Simulation summary

According to r2SCAN+rVV10, Sr2Ca4Bi3F2 in I4/mmm, #139 has a strontium electric field gradient (Vzz) of -0.27 ×10²¹ V/m², a η of the EFG at Sr of 0.00, an absolute value of the nuclear quadrupole coupling constant of strontium of 1.96 MHz, a highest nuclear quadrupole resonance frequency of strontium of 0.327 MHz, a calcium electric field gradient (Vzz) of 1.96 ×10²¹ V/m² and a η of the EFG at Ca of 0.00.

According to r2SCAN, Sc2NbRu3 in Cmmm, #65 has a C11 of 310 GPa, a C12 of 153 GPa, a C13 of 96.9 GPa, a C22 of 309 GPa, a C23 of 99.5 GPa and a C33 of 335 GPa.

According to r2SCAN, Co5RhAl6 in Cmmm, #65 has a C11 of 359 GPa, a C12 of 56.2 GPa, a C13 of 109 GPa, a C22 of 359 GPa, a C23 of 109 GPa and a C33 of 328 GPa.

According to r2SCAN, Li2Pd3Ge in P-3m1, #164 has an unscreened Drude plasma frequency ħω_p of 5.31 eV, a smallest principal value of unscreened ħω_p of 5.00 eV, a lowest plasmon energy of 16.64 eV, a quasi-static Q_LSPR (−ε1/ε2) at 633 nm of 0.67, a fraction of incident sunlight absorbed by an opaque specimen of 34 % and a luminous transmittance T_lum for a 10 nm thin film of 37 %.

According to r2SCAN, RaPbF6 in R-3, #148 has an average electron effective mass of 0.78 mₑ.

According to r2SCAN+U, SrNi4O8 in R-3m, #166 has a ΔE to next VB (same spin) of 0.13 eV.

At the r2SCAN+rVV10 level, Y2(CO3)2(C2O4)·2H2O in Cmcm, #63 shows an n-type DOS effective mass of 8.9 mₑ, an effective density of states in the conduction band at 300 K of 6.6e+20 cm⁻³, a splitting between the lowest and second-lowest conduction bands of 0.00 eV, a hole mass of 5.0 mₑ, a valence-band density-of-states effective mass of 6.1 mₑ and an effective density of states at the valence band edge at 300 K of 3.7e+20 cm⁻³.

According to r2SCAN+U shifted to the HSE06 gap, NaLi2Mn(CO3)(PO4) in P-1, #2 has a long-wavelength index of refraction of 1.59, an electronic contribution to the dielectric constant of 2.53, a n(589 nm) of 1.60, a long-wavelength Δn of 0.070, an optical anisotropy Δn (589 nm) of 0.073 and a V-number of 64.

According to r2SCAN, TlTc(SO4)2 in R-3, #148 has a magnetic moment of 0.17 Bohr magnetons per atom.

At the r2SCAN level, Sm3SbO3 in C2/m, #12 shows an average partial charge on samarium by Bader partitioning of 2.00 e, an average partial charge on antimony by Bader partitioning of -1.70 e and an average partial charge on oxygen by Bader partitioning of -1.43 e.

At the r2SCAN level, VCrP2 in P-3m1, #164 shows a C11 of 195 GPa, a C12 of 42.9 GPa, a C13 of 85.9 GPa, a C33 of 287 GPa, a C44 of 162 GPa and a C14 of 5.4 GPa.

According to r2SCAN, TaNbRhPt in Pmmm, #47 has an ε″ (interband, 0.5 eV) of 24, an ε″ (interband, 0.75 eV) of 18, an ε″ (interband, 1 eV) of 20, an ε″ (interband, 1.25 eV) of 22, an ε″ (interband, 1.5 eV) of 26 and an ε″ (interband, 2 eV) of 36.